* InGaZnO4 in a low-density amorphous state at 4.75 g/cm³, O atom (neighbours Ga at 1.86 Å (which has 4 O), Zn at 1.99 Å (4 O), In at 2.34 Å (6 O), In at 2.44 Å (5 O); 2.9 Å from the defect) at an O vacancy holding one H (charge -1; as H on metal; the missing O was bonded to 2 In and 1 Zn; nearest metals Zn at 1.8 Å, In at 2.3 Å, In at 2.3 Å, Ga at 3.2 Å and Ga at 3.7 Å): DFT-r2SCAN (remark: not checked against measurements; a learned potential made the glass; metals trap two of the electrons, and in HSE06 such forms are almost never as stable as charge +1; without the cell's charged background, about 0.2 eV higher per unit of positive charge; with the core hole its sign may differ) initial-state O 1s binding energy relative to the average for oxygen in the defect-free film -0.48 eV, O 1s binding energy shift without final-state effects, relative to the same atom in the absence of the defect -0.34 eV